Compound & Symmetry & System & Theory & Remark & Result \\
\hline
SiSn & Imm2 & -4.5% uniaxial strain parallel to [001] & SCAN+rVV10 & - & total energy per atom referenced to zero strain 13.21 meV per atom; σ (uniaxial, tension positive) -3.074 GPa \\
In3BN4 & P-43m & - & PET-OMat-S (machine-learned potential) & - & transverse sound velocity vt of the polycrystalline aggregate 3.423 km/s; θD from elastic constants 485.1 K \\
ReNi2 & Cmcm & - & r2SCAN+SOC & - & DOS near EF (about ±0.2 eV) 0.695 states/eV per atom \\
InGaPAs & R3m & biaxially strained by -4.5% in the (0001) plane & DFT (r2SCAN) & without LO-TO splitting & maximum zone-center phonon frequency (no LO-TO splitting) 377 cm⁻¹ \\
Cs2NaAuO & P4/mmm & - & DFT (PBEsol) & - & calculated Eg^dir 0.517 eV \\
Zn2SSe & P3m1 & biaxially strained by +1% in the (0001) plane & Stillinger-Weber (force field) & - & atomic volume 21.7 Å³ per atom \\
Ag6AsPS8 & Pm & -1.6% uniaxial strain parallel to [100] & DD-PBE0 & - & calculated Eg^dir 1.786 eV \\
PdNiGaAl & P4mm & - & DFT (PBEsol) & - & stiffness matrix element C13 157.2 GPa; stiffness matrix element C33 199.6 GPa; stiffness matrix element C44 86.60 GPa; isotropically averaged Drude plasma energy 7.152 eV; ωp (basal plane) 7.222 eV; ħω_p,c 7.009 eV \\
K2AgIrCl6 & P-3m1 & +0.5% uniaxial strain parallel to [1-100] & Hartree-Fock & - & atomic volume 33.9 Å³ per atom \\
LuTiGe & P4/nmm & - & N12 & - & atomic volume 19.3 Å³ per atom \\
Mg6SnO8 & Fm-3m & - & DFT (r2SCAN) & - & static k value 9.7 \\
TiIr & Cmmm & +0.75% biaxial strain in the (001) plane & DFT (PBEsol) & - & DOS near EF (about ±0.2 eV) 0.777 states/eV per atom; average Fermi velocity 3.674 10⁵ m/s; total energy per atom referenced to zero strain 2.285 meV per atom; mean biaxial stress (tension positive) 3.364 GPa \\